Computed values

| formula | case | functional | remark | result |
|---|---|---|---|---|
| AlEt2Cl adsorbed on bare Cu(111) | undissociated, 1.14 molecules/nm² | vdW-DF2 | - | shortest bond from adsorbate Cl to surface Cu 2.65 Å |
| chlorotrimethylsilane molecule adsorbed on the clean (111) face of Cu₂O | undissociated, 0.81 molecules/nm² | r2SCAN+rVV10 | at best metastable, as a reacted form is lower in r2SCAN+rVV10 | shortest bond from adsorbate Cl to surface Cu 2.21 Å; largest change in Si-Cl bond length on adsorption 0.081 Å; largest change in Si-C bond length on adsorption -0.013 Å |